First-principles data

surface-bound AlH3F on aluminum-terminated Al3Ta(110) | RPBE//rev-vdW-DF2 (remark: the same calculation in rev-vdW-DF2 missed its lab check; some starts fell apart, so it may be short-lived) | formation energy relative to Al(s), HF(g) and H2(g): -1.89 eV